First-principles data

B8C4Se3S (C2) was studied in r²SCAN, where its V/N equals 9.6 Å3/atom.
Within r²SCAN, a neutral Co-on-Au antisite defect (Co_Au) in AuCo₂V₂ (P4/mbm, no. 127) (30-site supercell, all Δμ = 0 relative to the elemental phases) (remark: doubtful: the cells may be in different spin or electronic states, so their differences needn't come from the stated change) is found to have a formation enthalpy of 0.03 eV.
the clinopyroxene FeCaGe₂O₆(001) surface (thickness t = 5.2 Å) was studied in r²SCAN, where its surface formation energy equals 0.86 J/m^2.
Within HSE06+D3, a sheet of W2MoS4Te2 (Cm) (2 layers) is found to have a computed electronic band gap of 0.92 eV.
Within r²SCAN, the (010) surface of RuCo2Ni2Al5 (Amm2) (8.0 Å film) (remark: doubtful) is found to have a workfunction of 4.83 eV.
Within HLE16, the AlFrPo₂(100) surface (C2/c, no. 15) (thickness t = 11.2 Å) is found to have an electron affinity χ of 3.29 eV.
A (101)-oriented film of Zn₃HfMg₂ (≈12-Å-thick layer, film plane {310} in the underlying cubic frame, outermost Mg exchanged for Li) was studied in optB88-vdW, where its workfunction equals 3.09 eV.
Within PET-OMat-S (machine-learned potential), MoTa₅ (C2/m, no. 12) is found to have an incompressibility of 194 GPa.
Within r²SCAN, Cs4CaF5 (I4/m) is found to have a DOS within ~0.2 eV of EF of 0.149 states/eV per atom.
A neutral Fe-on-Li antisite defect (Fe_Li) (site 4 of 4) in Fe₃NbLi₄O₁₂ (P2, no. 3) (40-site supercell, all Δμ = 0 relative to the elemental phases) was studied in GGA-PBEsol (remark: not the ground state), where its formation enthalpy equals -0.50 eV.
Within SCAN0, a neutral Mg-on-V antisite in Mg2VO3 (C2/m) (48-atom cell) (remark: doubtful: the run may have ended in a false, metastable or unconverged electronic or spin state) is found to have a computed largest eigenvalue gap in the neighborhood of the Fermi level of 4.269 eV, a computed E_gap (HOMO-LUMO) of 4.269 eV and a net magnetic moment of the simulation cell (spin only) of 1 μB.
Within HSE06, ordered Al₀.₅Ga₀.₅BiS₂ (C2/m, no. 12) (remark: doubtful: it includes the strain energy of another functional's geometry) is found to have a ΔHf of -0.63 eV atom⁻¹.
the Pb₃MgS₄(112̄0) surface (R3̄m, no. 166) (thickness t = 6.1 Å) was studied in LDA (remark: doubtful: it includes the strain energy of another functional's geometry), where its surface formation energy equals 0.72 J/m^2.
Potassium on the rubidium site in trigonal RbMgCrF6 (P312) (25% K) was studied in r2SCAN+rVV10, where its net magnetic moment of the simulation cell (spin only) equals 12 μB and its max. atomic spin moment ms equals 2.553 μB.
Within r2SCAN+SOC, Pt₂LaSi₂ (Fmmm, no. 69) (remark: doubtful: it relaxed to a cell whose proportions differ from the given one's by over 8%) is found to have a DOS within ~0.4 eV of EF of 0.496 states/eV per atom.
SnAg₂BaS₂Se₂ (C2, no. 5) was studied in HSE06, where its computed electronic band gap equals 1.22 eV.